Crystal & Space group & System & Method & Remark & Result \\
\hline
Ba$_2$ScBiN$_6$ & P4/mmm, #123 & +0.8% [110] uniaxial strain & DFT (PBEsol) & - & atomic volume 16 Å³/atom \\
V$_2$InN & P6$_3$/mmc, #194 & - & DFT (PBEsol) & without LO-TO splitting & highest phonon wavenumber at q = 0 (without LO–TO splitting) 629 1/cm \\
RuIr$_4$Si$_5$ & Cmmm, #65 & - & vdW-DF2 & doubtful: it includes the strain energy of another functional's geometry & formation enthalpy 0.0 eV atom⁻¹ \\
CsRbNaAs & P6$_3$mc, #186 & under 4 GPa pressure & r²SCAN+D3(BJ)-ATM & - & atomic volume 31 Å³/atom \\